First-principles data

CaIBr (calcium bromide iodide) (space group F4̄3m)
functional: r2SCAN+rVV10
formation energy per atom: -2.1 eV atom⁻¹

Nb2Ru3AlAs (space group R3m), no spin
functional: r2SCAN
formation energy per atom: -0.6 eV atom⁻¹

Eu₂AsI (space group R3̄m)
functional: r2SCAN
formation energy per atom: -1.7 eV atom⁻¹

AuCs₂Sb (space group Cmcm)
functional: PBE
formation energy per atom: -0.5 eV atom⁻¹

Ta3NiSi2C (space group Fd-3m), no spin
functional: r2SCAN
formation energy per atom: -0.6 eV atom⁻¹

Hg₅As₂ (space group I2₁3)
functional: HSE06+D3
formation energy per atom: 0.1 eV atom⁻¹

CdHgF₄ (space group I4₁/amd)
functional: PBE
formation energy per atom: -1.8 eV atom⁻¹

Pt₂Fe₅Mn (space group P4̄m2)
functional: r2SCAN
formation energy per atom: -0.2 eV atom⁻¹